Crystal	Symmetry	Theory	Theoretical density [g cm⁻³]	Signed distance to the hull of all other phases (positive above) [meV atom⁻¹]	Cohesive energy (E_coh) [eV per atom]	N(EF) [per eV per atom]
LaCd3	Cmcm	r2SCAN	7.73	-9	2.16	0.77